r2SCAN meta-GGA predicts that the recoil ejection of H from the surface of Si(111) with one chemisorbed hydrogen atom on every atop site (kick 25° from the outward normal at a random open azimuth to the H atom, which has 1 H-Si bond to the surface and is outermost, 1.15 nm² cell at 0 K) has a hydrogen–silicon bond length to the surface before the kick of 1.50 angstrom and an initial Bader charge of the H recoil atom of -0.61 e.